Relaxed structures from a DFT study of interstitial O near the interface of SiO2 on Si0.75Ge0.25(001) strained to Si

They can include metastable forms and reference structures, such as a clean host or a free molecule. Learned potentials proposed many of the starting structures, and made any amorphous part.

A periodic cell (Ge20H6O70Si113, charge +1, net moment 1 μB), relaxed in r2SCAN:
209
Lattice="10.8886 0 0 0 10.8886 0 0.5327 0.1803 30.2467" pbc="T T T"
O 8.335 2.708 0.247
O 2.818 8.196 0.155
Si 4.404 4.118 0.624
Si 1.659 7.1 0.582
Si 3.94 9.318 0.616
Si 1.282 1.268 0.694
Si 7.252 1.568 0.749
Si 7.451 7.37 0.737
Si 9.138 9.103 0.72
Si 9.456 3.776 0.82
Si 2.815 5.414 1.845
Si 5.584 8.196 1.93
Si 2.828 0.035 1.963
Si 5.68 2.768 2.047
Si 8.322 5.52 1.952
Si 0.09 8.204 1.954
Si 8.292 10.844 2.085
Si 0.058 2.603 2.168
Si 4.205 6.774 3.245
Si 4.215 1.397 3.309
Si 1.503 4.066 3.307
Si 1.469 9.549 3.326
Si 7 4.148 3.38
Si 9.699 6.802 3.358
Si 6.852 9.545 3.392
Si 9.614 1.276 3.499
Si 2.872 2.748 4.704
Ge 0.136 5.404 4.75
Ge 5.534 5.444 4.738
Si 2.867 8.165 4.651
Si 8.294 8.178 4.703
Si 8.307 2.75 4.774
Ge 0.121 10.813 4.833
Ge 5.505 10.903 4.779
Ge 1.513 1.385 6.14
Si 4.189 4.066 6.136
Ge 1.531 6.821 6.116
Ge 6.944 6.832 6.137
Si 4.152 9.493 6.128
Ge 6.925 1.399 6.16
Si 9.659 4.053 6.167
Si 9.607 9.469 6.176
Si 5.542 2.747 7.544
Si 2.861 5.424 7.531
Si 8.3 5.419 7.525
Si 10.999 8.14 7.525
Si 5.536 8.182 7.528
Si 2.839 10.86 7.531
Si 8.283 10.874 7.539
Si 11.006 2.715 7.558
Si 4.176 1.372 8.861
Si 9.622 1.359 8.905
Si 1.504 4.058 8.891
Si 6.938 4.073 8.891
Si 4.2 6.799 8.89
Si 9.649 6.782 8.878
Si 1.471 9.495 8.877
Si 6.909 9.526 8.888
Si 8.285 8.149 10.223
Si 2.873 2.725 10.275
Si 8.279 2.732 10.293
Ge 5.562 5.421 10.302
Ge 10.999 5.396 10.286
Si 2.839 8.155 10.258
Ge 10.978 10.842 10.284
Ge 5.516 10.905 10.271
Si 4.164 9.511 11.637
Si 9.584 9.462 11.644
Ge 1.514 1.348 11.659
Ge 6.863 1.422 11.713
Si 4.206 4.048 11.704
Si 9.627 4.058 11.696
Ge 1.518 6.773 11.696
Ge 6.971 6.816 11.699
Si 11.013 2.703 13.026
Si 10.921 8.088 13.017
Si 5.554 8.222 13.006
Si 8.202 10.816 12.98
Si 2.914 5.406 13.11
Si 8.306 5.413 13.12
Si 2.824 10.812 13.064
Si 5.497 2.764 13.203
Si 9.574 1.293 14.231
Si 1.395 9.412 14.33
Si 1.506 4.026 14.399
Si 4.283 6.882 14.403
Si 6.882 9.52 14.438
Si 4.133 1.268 14.473
Si 9.637 6.791 14.507
Si 6.926 4.166 14.552
Si 10.889 10.79 15.579
Si 8.357 2.669 15.686
Si 2.807 8.153 15.707
Si 2.881 2.717 15.844
Ge 11.081 5.403 15.828
Si 8.331 8.276 15.815
Ge 5.862 5.899 15.928
Ge 5.572 10.908 15.908
O 1.05 0.993 16.227
O 4.212 3.582 16.209
Si 10.033 3.637 16.996
Si 7.275 1.211 17.145
Si 1.816 6.568 17.122
Si 3.96 9.603 17.103
Si 9.438 9.831 17.123
Si 4.388 4.79 17.28
O 2.279 2.648 17.41
Si 0.768 2.039 17.456
O 2.994 5.555 17.646
Ge 7.044 7.296 17.567
O 8.348 10.955 17.661
H 3.019 10.534 17.789
H 9.586 4.016 18.344
O 6.762 2.127 18.395
O 1.128 7.262 18.422
O 10.013 9.02 18.43
O 5.071 4.22 18.624
Si 5.369 8.62 18.64
O 11.198 1.181 18.746
Si 6.382 3.477 19.208
O 7.631 4.519 19.244
O 9.65 6.465 19.228
Si 10.674 7.732 19.183
Si 8.074 6.081 19.444
O 5.904 9.94 19.47
O 4.799 7.567 19.771
Si 10.964 1.274 20.348
O 9.38 1.245 20.74
O 5.976 3.042 20.691
O 11.103 8.205 20.665
O 0.759 2.654 20.799
O 7.806 6.402 21.023
Si 5.659 10.45 20.996
O 0.752 10.835 20.994
O 4.646 0.809 21.118
O 3.342 3.053 21.211
Si 4.602 7.691 21.385
Si 4.762 2.373 21.52
O 1.631 5.014 21.598
Si 10.978 9.496 21.632
O 7.079 10.941 21.559
Si 1.844 3.396 21.737
O 3.071 7.312 21.73
Si 8.629 0.311 21.85
O 5.003 9.207 21.811
O 9.395 9.773 21.869
O 5.541 6.665 22.195
Si 7.047 6.147 22.441
Si 2.352 6.111 22.544
O 7.037 4.586 22.896
O 0.813 9.208 23.037
O 5.209 2.591 23.061
O 1.56 2.837 23.224
O 8.746 1.02 23.288
O 3.485 5.281 23.35
O 1.342 6.719 23.641
O 7.697 7.02 23.638
Si 6.233 3.556 23.871
H 2.009 3.226 23.982
Si 0.68 8.085 24.189
O 10.032 7.774 24.493
Si 8.093 1.237 24.741
O 7.221 2.602 24.722
O 5.375 4.447 24.918
Si 3.928 5.155 24.888
Si 8.598 7.256 24.959
O 7.186 10.825 25.138
O 2.772 4.208 25.533
O 1.381 8.608 25.53
O 4.009 6.608 25.578
O 9.318 1.437 25.778
O 8.735 5.843 25.758
O 7.982 8.402 25.933
O 5.453 8.84 25.938
Si 6.89 9.581 26.144
H 2.812 10.631 26.07
O 0.756 2.705 26.365
Si 4.544 7.693 26.655
Si 2.151 9.464 26.662
Si 2.03 3.585 26.822
Si 10.162 2.255 26.874
O 9.369 3.633 27.224
Si 8.965 5.207 27.227
O 3.271 8.457 27.307
O 3.094 2.636 27.583
O 6.92 10.211 27.645
O 5.265 4.175 27.657
O 1.611 4.811 27.782
O 5.4 6.859 27.764
O 1.094 9.981 27.781
O 5.355 1.469 27.972
O 10.161 6.055 27.953
O 10.37 1.227 28.122
O 7.591 5.363 28.059
Si 4.548 2.84 28.247
Si 6.01 5.465 28.323
Si 6.145 0.256 28.708
Si 0.577 5.548 28.772
Si 11.02 10.785 28.794
O 9.9 9.763 29.395
O 1.387 6.746 29.499
O 5.101 10.215 29.534
H 7.696 7.32 29.551
O 7.215 0.956 29.694
O 4.401 3.131 29.841
O 10.938 4.466 29.848
H 2.332 2.384 29.942
O 5.757 5.382 29.935
O 0.943 0.325 30.127

A periodic cell (Ge20H6O70Si113), relaxed in r2SCAN:
209
Lattice="10.8886 0 0 0 10.8886 0 0.5327 0.1803 30.2467" pbc="T T T"
O 2.825 8.194 0.16
O 8.337 2.709 0.252
Si 4.411 4.119 0.647
Si 1.667 7.101 0.604
Si 3.945 9.317 0.636
Si 1.293 1.276 0.719
Si 9.149 9.106 0.745
Si 7.257 1.57 0.77
Si 9.456 3.776 0.837
Si 7.461 7.377 0.758
Si 2.819 5.414 1.855
Si 5.589 8.199 1.944
Si 2.835 0.035 1.977
Si 8.33 5.522 1.964
Si 0.101 8.202 1.968
Si 5.689 2.77 2.061
Si 8.295 10.848 2.097
Si 0.054 2.603 2.183
Si 4.222 1.398 3.328
Si 1.506 4.066 3.322
Si 4.212 6.773 3.264
Si 1.475 9.55 3.347
Si 7.008 4.151 3.4
Si 9.706 6.802 3.375
Si 6.857 9.547 3.409
Si 9.617 1.273 3.522
Si 2.878 2.75 4.711
Ge 5.539 5.442 4.748
Si 2.873 8.166 4.656
Si 8.3 8.18 4.709
Si 8.314 2.751 4.782
Ge 0.141 5.404 4.761
Ge 0.126 10.815 4.843
Ge 5.51 10.903 4.791
Ge 1.538 6.825 6.129
Ge 6.949 6.836 6.15
Si 4.155 9.492 6.143
Ge 1.519 1.389 6.155
Ge 6.931 1.403 6.175
Si 4.192 4.066 6.152
Si 9.662 4.053 6.183
Si 9.61 9.469 6.19
Si 5.545 2.747 7.549
Si 2.865 5.426 7.535
Si 8.303 5.422 7.528
Si 11.002 8.142 7.528
Si 5.542 8.184 7.532
Si 2.842 10.862 7.534
Si 8.288 10.875 7.542
Si 11.011 2.717 7.562
Si 4.181 1.371 8.871
Si 9.627 1.359 8.914
Si 1.507 4.06 8.9
Si 6.942 4.074 8.901
Si 4.205 6.801 8.899
Si 9.654 6.783 8.888
Si 1.474 9.498 8.885
Si 6.913 9.529 8.898
Si 8.29 8.152 10.221
Si 2.877 2.728 10.272
Si 8.285 2.734 10.291
Ge 5.566 5.421 10.301
Ge 11.002 5.396 10.286
Si 2.844 8.158 10.254
Ge 10.982 10.843 10.285
Ge 5.52 10.905 10.273
Si 4.166 9.511 11.642
Si 9.588 9.462 11.648
Ge 1.519 1.351 11.664
Ge 6.871 1.422 11.717
Si 4.209 4.048 11.707
Si 9.633 4.056 11.701
Ge 1.523 6.775 11.697
Ge 6.976 6.818 11.701
Si 11.018 2.705 13.025
Si 10.926 8.088 13.013
Si 5.558 8.222 13.001
Si 8.207 10.816 12.979
Si 2.918 5.408 13.104
Si 8.311 5.414 13.115
Si 2.827 10.812 13.061
Si 5.5 2.763 13.198
Si 9.581 1.291 14.234
Si 1.397 9.413 14.33
Si 1.514 4.028 14.402
Si 4.287 6.883 14.401
Si 6.885 9.52 14.438
Si 4.134 1.27 14.475
Si 6.931 4.166 14.548
Si 9.642 6.791 14.506
Si 10.892 10.788 15.579
Si 8.36 2.668 15.681
Si 2.81 8.153 15.703
Si 2.888 2.72 15.84
Ge 11.085 5.405 15.824
Si 8.336 8.276 15.809
Ge 5.865 5.895 15.922
Ge 5.577 10.909 15.903
O 1.056 0.979 16.242
O 4.223 3.574 16.223
Si 10.037 3.636 16.99
Si 7.278 1.211 17.139
Si 1.82 6.567 17.116
Si 3.966 9.601 17.1
Si 9.438 9.83 17.119
Si 4.394 4.794 17.28
O 2.282 2.65 17.409
Si 0.772 2.041 17.452
O 2.999 5.557 17.65
Ge 7.049 7.294 17.563
O 8.351 10.956 17.666
H 3.031 10.532 17.796
H 9.592 4.013 18.34
O 6.764 2.128 18.394
O 1.132 7.262 18.42
O 10.012 9.02 18.433
O 5.076 4.23 18.632
Si 5.374 8.616 18.634
O 11.206 1.196 18.755
Si 6.386 3.478 19.205
O 9.655 6.463 19.234
Si 10.677 7.731 19.176
O 7.637 4.517 19.255
Si 8.077 6.083 19.441
O 5.909 9.934 19.475
O 4.807 7.566 19.776
Si 10.966 1.276 20.353
O 9.383 1.244 20.747
O 5.979 3.04 20.69
O 11.108 8.203 20.662
O 0.758 2.651 20.827
O 7.814 6.402 21.026
Si 5.663 10.445 20.997
O 0.752 10.834 20.997
O 4.65 0.805 21.122
O 3.345 3.047 21.224
Si 4.611 7.689 21.386
Si 4.769 2.37 21.521
O 1.638 5.01 21.613
Si 10.98 9.492 21.629
O 7.081 10.939 21.566
O 3.08 7.308 21.737
Si 1.85 3.392 21.754
O 5.006 9.205 21.817
Si 8.632 0.306 21.853
O 9.397 9.767 21.868
O 5.549 6.665 22.201
Si 7.056 6.147 22.443
Si 2.362 6.11 22.554
O 7.043 4.585 22.9
O 0.813 9.204 23.036
O 5.219 2.587 23.063
O 1.571 2.84 23.245
O 8.753 1.01 23.294
O 3.493 5.28 23.362
O 1.352 6.721 23.648
O 7.706 7.017 23.643
Si 6.242 3.553 23.873
H 2.017 3.232 24.002
Si 0.686 8.087 24.194
O 10.04 7.771 24.5
Si 8.103 1.235 24.749
O 7.232 2.6 24.721
O 5.383 4.441 24.922
Si 3.938 5.153 24.9
Si 8.604 7.255 24.968
O 7.195 10.826 25.151
O 2.781 4.21 25.546
O 1.39 8.617 25.529
O 4.025 6.608 25.583
O 9.333 1.44 25.777
O 8.74 5.844 25.768
O 7.99 8.405 25.937
O 5.461 8.84 25.951
H 2.825 10.629 26.084
Si 6.898 9.583 26.161
O 0.767 2.708 26.378
Si 4.553 7.69 26.668
Si 2.157 9.464 26.673
Si 2.041 3.587 26.841
Si 10.171 2.255 26.885
O 9.372 3.631 27.224
Si 8.974 5.207 27.239
O 3.274 8.451 27.31
O 3.107 2.637 27.592
O 5.277 4.174 27.664
O 6.928 10.213 27.658
O 1.623 4.813 27.797
O 5.409 6.855 27.772
O 1.093 9.979 27.781
O 5.364 1.466 27.979
O 10.176 6.052 27.954
O 10.374 1.222 28.124
O 7.6 5.365 28.067
Si 4.561 2.839 28.263
Si 6.019 5.462 28.34
Si 6.152 0.256 28.729
Si 0.585 5.546 28.792
Si 11.03 10.786 28.81
O 9.916 9.767 29.414
O 1.391 6.746 29.514
O 5.106 10.211 29.544
H 7.708 7.327 29.569
O 7.22 0.959 29.707
O 4.419 3.131 29.852
O 10.936 4.459 29.852
O 5.765 5.379 29.947
H 2.348 2.403 29.98
O 0.973 0.338 30.12

A periodic cell (Ge20H6O70Si113, charge -2), relaxed in r2SCAN:
209
Lattice="10.8886 0 0 0 10.8886 0 0.5327 0.1803 30.2467" pbc="T T T"
O 2.828 8.218 0.132
O 8.345 2.729 0.235
Si 1.676 7.13 0.618
Si 1.309 1.313 0.739
Si 4.417 4.136 0.668
Si 3.943 9.333 0.654
Si 7.269 1.597 0.789
Si 7.477 7.403 0.782
Si 9.158 9.124 0.757
Si 9.456 3.789 0.86
Si 2.822 5.432 1.858
Si 5.589 8.22 1.949
Si 2.837 0.049 1.986
Si 8.339 5.535 1.977
Si 0.101 8.223 1.978
Si 5.698 2.793 2.074
Si 8.302 10.861 2.102
Si 0.053 2.616 2.194
Si 4.222 1.423 3.328
Si 1.518 4.075 3.32
Si 4.211 6.799 3.265
Si 7.022 4.168 3.413
Si 9.709 6.824 3.383
Si 1.482 9.562 3.357
Si 6.867 9.558 3.413
Si 9.612 1.292 3.535
Si 2.875 8.175 4.65
Si 2.884 2.768 4.702
Ge 5.533 5.454 4.746
Si 8.305 8.194 4.696
Si 8.31 2.765 4.783
Ge 0.136 5.404 4.756
Ge 0.122 10.824 4.847
Ge 5.501 10.906 4.782
Ge 1.541 6.831 6.129
Si 4.15 9.494 6.141
Ge 1.53 1.404 6.154
Ge 6.925 1.411 6.173
Si 4.191 4.077 6.157
Si 9.66 4.054 6.187
Ge 6.957 6.852 6.151
Si 9.605 9.471 6.189
Si 5.531 2.749 7.544
Si 2.862 5.425 7.535
Si 8.298 5.414 7.517
Si 10.988 8.138 7.518
Si 5.527 8.187 7.522
Si 2.839 10.853 7.523
Si 8.276 10.867 7.529
Si 11.001 2.717 7.553
Si 4.171 1.366 8.86
Si 9.608 1.364 8.888
Si 1.507 4.051 8.887
Si 6.944 4.066 8.886
Si 4.189 6.82 8.894
Si 9.638 6.782 8.874
Si 1.472 9.491 8.867
Si 6.909 9.516 8.885
Si 8.271 8.132 10.204
Ge 10.938 10.817 10.247
Si 2.857 2.706 10.254
Si 8.287 2.732 10.272
Ge 5.543 5.403 10.267
Ge 10.985 5.38 10.259
Si 2.832 8.176 10.251
Ge 5.506 10.886 10.253
Ge 1.465 1.337 11.627
Si 9.56 9.436 11.635
Ge 6.879 1.401 11.689
Si 4.197 4.026 11.677
Si 9.636 4.043 11.698
Ge 1.503 6.772 11.672
Ge 6.957 6.791 11.684
Si 4.143 9.536 11.659
Si 11.007 2.691 13.03
Si 2.897 5.379 13.049
Si 10.889 8.068 12.991
Si 5.528 8.198 12.974
Si 8.207 10.796 12.962
Si 5.501 2.75 13.146
Si 8.311 5.387 13.097
Si 2.777 10.846 13.051
Si 9.585 1.254 14.235
Si 4.258 6.83 14.349
Si 1.388 9.373 14.294
Si 4.054 1.393 14.438
Si 1.541 4.018 14.396
Si 6.881 9.48 14.395
Si 6.961 4.08 14.506
Si 9.618 6.773 14.505
Si 10.889 10.727 15.552
Si 8.36 2.59 15.704
Si 2.717 8.01 15.658
Ge 5.259 10.691 15.684
Ge 11.059 5.349 15.813
Ge 5.773 5.713 15.838
Si 8.268 8.226 15.813
Si 3.015 2.93 15.917
O 1.042 0.876 16.29
O 5.947 0.784 17.039
Si 10.042 3.585 16.976
Si 4.252 4.518 17.065
Si 1.808 6.443 17.122
Si 3.786 9.459 17.075
Si 9.447 9.759 17.09
Si 7.432 1.263 17.375
Si 0.797 1.996 17.433
O 2.309 2.601 17.431
Ge 6.914 7.213 17.501
O 3.052 5.503 17.66
O 8.444 10.905 17.72
H 2.869 10.417 17.75
O 5.137 3.856 18.277
H 9.57 3.969 18.323
O 10.094 8.97 18.386
O 1.15 7.133 18.455
Si 5.281 8.565 18.59
O 7.232 2.163 18.722
O 0.348 1.21 18.783
Si 6.419 3.474 19.182
O 9.608 6.48 19.24
Si 10.701 7.683 19.162
O 7.534 4.642 19.291
Si 8.012 6.181 19.437
O 5.865 9.864 19.436
O 4.739 7.538 19.776
Si 10.942 1.254 20.36
O 5.813 3.219 20.647
O 11.129 8.177 20.648
O 9.356 1.175 20.73
O 0.66 2.636 20.913
Si 5.635 10.428 20.934
O 4.693 0.845 21.034
O 7.773 6.519 21.035
O 0.743 10.816 21.008
O 3.244 2.979 21.289
Si 4.55 7.703 21.377
Si 4.724 2.397 21.489
O 7.066 10.847 21.535
O 1.591 4.996 21.643
Si 10.983 9.46 21.617
Si 8.611 0.239 21.831
Si 1.767 3.376 21.815
O 3.028 7.301 21.752
O 4.906 9.239 21.778
O 9.397 9.712 21.868
O 5.505 6.718 22.225
Si 7.019 6.205 22.438
Si 2.329 6.097 22.57
O 7.019 4.63 22.867
O 5.232 2.585 23.02
O 0.822 9.177 23.026
O 8.721 0.959 23.268
O 1.485 2.874 23.323
O 3.475 5.269 23.36
O 1.331 6.699 23.683
O 7.66 7.044 23.667
Si 6.24 3.568 23.829
H 1.951 3.274 24.064
Si 0.669 8.079 24.198
O 10.014 7.785 24.476
Si 8.105 1.245 24.725
O 7.251 2.621 24.66
O 5.376 4.428 24.897
Si 3.94 5.157 24.896
Si 8.584 7.277 24.974
O 7.188 10.857 25.172
O 1.361 8.617 25.535
O 2.781 4.235 25.562
O 4.054 6.621 25.558
O 9.352 1.476 25.726
O 8.735 5.867 25.769
O 7.995 8.437 25.947
O 5.466 8.861 25.957
H 2.826 10.611 26.047
Si 6.898 9.61 26.183
O 0.776 2.732 26.384
Si 4.562 7.698 26.662
Si 2.151 9.466 26.667
Si 10.173 2.271 26.867
Si 2.048 3.607 26.864
O 9.366 3.644 27.197
Si 8.98 5.223 27.241
O 3.268 8.445 27.288
O 3.121 2.651 27.594
O 5.285 4.189 27.655
O 6.932 10.233 27.676
O 1.631 4.83 27.817
O 5.417 6.862 27.76
O 1.103 10.008 27.767
O 10.192 6.061 27.938
O 5.373 1.48 27.974
O 10.358 1.223 28.088
O 7.605 5.378 28.062
Si 4.575 2.854 28.272
Si 6.025 5.473 28.35
Si 6.154 0.278 28.754
Si 0.589 5.567 28.814
Si 11.04 10.812 28.809
O 9.94 9.791 29.415
O 1.394 6.771 29.518
O 5.102 10.233 29.55
H 7.713 7.339 29.595
O 7.222 0.993 29.714
O 4.44 3.149 29.852
O 10.924 4.479 29.855
O 5.766 5.394 29.946
H 2.367 2.463 30.02
O 1.003 0.404 30.08

A periodic cell (Ge20H6O70Si113), relaxed in HSE06:
209
Lattice="10.8886 0 0 0 10.8886 0 0.5327 0.1803 30.2467" pbc="T T T"
O 2.827 8.187 0.18
O 8.328 2.711 0.275
Si 4.413 4.125 0.649
Si 1.67 7.093 0.618
Si 1.29 1.267 0.725
Si 3.944 9.311 0.651
Si 7.251 1.567 0.781
Si 7.466 7.376 0.781
Si 9.155 9.107 0.759
Si 9.449 3.774 0.856
Si 2.826 5.415 1.867
Si 2.824 0.023 1.987
Si 8.326 5.519 1.983
Si 0.1 8.196 1.976
Si 5.589 8.195 1.956
Si 5.68 2.766 2.064
Si 8.292 10.846 2.105
Si 0.053 2.596 2.187
Si 4.212 1.395 3.328
Si 1.507 4.06 3.322
Si 4.211 6.773 3.273
Si 7 4.145 3.405
Si 9.703 6.801 3.382
Si 1.471 9.54 3.356
Si 6.856 9.544 3.414
Si 9.613 1.272 3.526
Si 2.873 2.746 4.711
Si 2.871 8.162 4.661
Si 8.296 8.178 4.71
Si 8.309 2.748 4.782
Ge 0.14 5.398 4.76
Ge 5.534 5.438 4.753
Ge 0.12 10.809 4.846
Ge 5.504 10.901 4.789
Ge 1.534 6.819 6.13
Ge 6.945 6.833 6.15
Si 4.15 9.49 6.143
Ge 1.514 1.386 6.154
Ge 6.925 1.4 6.173
Si 9.658 4.05 6.18
Si 4.184 4.061 6.152
Si 9.603 9.465 6.19
Si 5.538 2.744 7.544
Si 2.86 5.421 7.533
Si 8.3 5.417 7.523
Si 10.995 8.137 7.523
Si 5.536 8.182 7.528
Si 2.837 10.858 7.53
Si 8.282 10.871 7.538
Si 11.003 2.714 7.557
Si 4.174 1.369 8.863
Si 9.619 1.357 8.906
Si 1.5 4.056 8.893
Si 6.936 4.07 8.89
Si 4.197 6.798 8.891
Si 9.647 6.78 8.879
Si 1.468 9.492 8.875
Si 6.907 9.526 8.89
Si 8.284 8.148 10.209
Si 2.835 8.154 10.243
Si 2.87 2.724 10.26
Si 8.275 2.73 10.279
Ge 5.559 5.418 10.289
Ge 10.995 5.395 10.276
Ge 10.975 10.839 10.272
Ge 5.514 10.903 10.263
Ge 1.512 1.347 11.649
Si 4.156 9.51 11.627
Si 9.58 9.459 11.633
Ge 6.862 1.421 11.709
Si 4.201 4.045 11.693
Si 9.621 4.055 11.683
Ge 1.515 6.774 11.689
Ge 6.968 6.817 11.687
Si 11.004 2.702 12.999
Si 10.916 8.091 13
Si 5.545 8.22 12.982
Si 2.82 10.808 13.046
Si 8.2 10.809 12.964
Si 2.91 5.402 13.088
Si 8.302 5.41 13.096
Si 5.487 2.761 13.185
Si 9.575 1.288 14.211
Si 1.391 9.415 14.316
Si 1.498 4.02 14.372
Si 4.276 6.881 14.379
Si 6.87 9.514 14.416
Si 4.122 1.268 14.461
Si 6.919 4.164 14.526
Si 9.627 6.791 14.483
Si 8.351 2.666 15.648
Si 10.884 10.792 15.559
Si 2.805 8.151 15.683
Si 2.862 2.716 15.815
Ge 11.078 5.404 15.788
Si 8.315 8.27 15.786
Ge 5.858 5.896 15.897
Ge 5.567 10.904 15.882
O 1.04 0.975 16.241
O 4.189 3.589 16.177
Si 10.024 3.64 16.951
Si 7.271 1.212 17.11
Si 1.81 6.564 17.089
Si 3.961 9.595 17.084
Si 9.421 9.826 17.082
Si 4.376 4.792 17.244
Si 0.757 2.051 17.436
O 2.266 2.655 17.383
Ge 7.036 7.29 17.549
O 2.99 5.561 17.624
O 8.343 10.955 17.627
H 3.024 10.523 17.775
H 9.564 4.03 18.292
O 6.763 2.133 18.361
O 1.11 7.254 18.386
O 9.997 9.008 18.387
O 5.068 4.218 18.584
Si 5.363 8.614 18.628
O 11.189 1.237 18.754
Si 10.663 7.733 19.145
Si 6.373 3.476 19.173
O 7.621 4.517 19.234
O 9.64 6.468 19.225
Si 8.066 6.077 19.43
O 5.896 9.932 19.462
O 4.802 7.573 19.774
Si 10.953 1.297 20.351
O 11.102 8.225 20.619
O 5.951 3.043 20.653
O 9.373 1.258 20.752
O 0.741 2.664 20.841
O 7.807 6.385 21.016
Si 5.654 10.449 20.98
O 0.739 10.848 20.976
O 4.642 0.807 21.101
O 3.327 3.042 21.22
Si 4.612 7.697 21.383
Si 4.755 2.371 21.498
O 7.073 10.939 21.544
O 1.636 5.013 21.628
Si 10.969 9.503 21.595
O 3.087 7.305 21.734
Si 8.621 0.305 21.84
Si 1.84 3.397 21.761
O 4.995 9.217 21.806
O 9.387 9.77 21.832
O 5.562 6.693 22.203
Si 7.06 6.15 22.439
Si 2.361 6.12 22.558
O 7.02 4.592 22.898
O 5.216 2.585 23.033
O 0.795 9.211 23.001
O 1.57 2.842 23.25
O 8.737 0.981 23.292
O 3.486 5.293 23.372
O 1.349 6.744 23.64
O 7.733 7.004 23.635
Si 6.225 3.545 23.857
H 1.997 3.25 24.007
Si 0.684 8.113 24.176
O 10.046 7.796 24.509
Si 8.094 1.232 24.742
O 7.22 2.592 24.693
O 5.358 4.408 24.917
Si 3.93 5.148 24.905
Si 8.614 7.264 24.965
O 7.188 10.833 25.17
O 1.403 8.666 25.491
O 2.76 4.224 25.553
O 4.043 6.597 25.589
O 9.328 1.461 25.758
O 8.763 5.862 25.775
O 7.981 8.411 25.924
O 5.459 8.837 25.968
H 2.839 10.65 26.117
Si 6.892 9.585 26.17
O 0.766 2.705 26.389
Si 4.549 7.684 26.674
Si 2.156 9.474 26.668
Si 2.036 3.587 26.849
Si 10.165 2.256 26.877
O 9.373 3.635 27.219
Si 8.981 5.213 27.241
O 3.259 8.44 27.295
O 3.115 2.647 27.589
O 5.295 4.166 27.672
O 6.916 10.212 27.668
O 1.613 4.798 27.816
O 5.396 6.848 27.784
O 1.079 9.97 27.772
O 5.354 1.463 28.005
O 10.179 6.045 27.971
O 10.356 1.206 28.102
O 7.601 5.378 28.056
Si 4.563 2.844 28.27
Si 6.023 5.461 28.344
Si 6.147 0.253 28.745
Si 0.583 5.538 28.811
Si 11.024 10.783 28.801
O 9.922 9.766 29.429
O 1.398 6.728 29.534
H 7.718 7.317 29.595
O 5.111 10.209 29.567
O 7.216 0.957 29.719
O 4.406 3.151 29.852
O 10.926 4.463 29.875
O 5.777 5.375 29.949
H 2.378 2.4 30.011
O 0.973 0.356 30.095
